Simulation summary

* amorphous Ga-Zn oxide (Ga:Zn = 1:1), O atom (bonded to 1 Ga and 3 Zn at 1.90 to 1.98 Å), defect-free, quenched sample 6: LAK on r2SCAN geometries (remark: such values missed their lab check; a learned potential made the glass) electric quadrupole coupling constant C_Q of the O-17 nucleus 2.53 MHz
* subsurface nitrogen occupying an interstitial position in Al-terminated Al₃Ta(110), areal nitrogen concentration 1.4 nm⁻², lowest-energy configuration with the atom 2.15–5 Å below the surface: rev-vdW-DF2 wavenumber ν̃ of the lowest of three localised nitrogen vibrations in a static lattice 441 1/cm, middle of the three vibrational frequencies of N (host atoms fixed) 454 1/cm, highest of the three vibrational frequencies of N (host atoms fixed) 490 1/cm